Calculated properties

r²SCAN+rVV10 run on monoclinic Ge2ScBiSeTe4 in Cm, No. 8 (remark: doubtful: the cell and its end members may not have kept one structure) finished: formation energy referenced to the Cm phases of Ge2Bi2SeTe4 and Ge2Sc2SeTe4 = 12.21 meV atom⁻¹